Calculated properties

Crystal & Symmetry & System & Functional & Result \\
\hline
ZrHfN2 & C2/m, No. 12 & - & DFT-PBE & DOS within ~0.2 eV of EF 0.320 states/eV per atom \\
MgZnO2 & P3m1 & (11-20) surface, 4.9 Å film & DFT-PBE & ionization energy 5.35 eV \\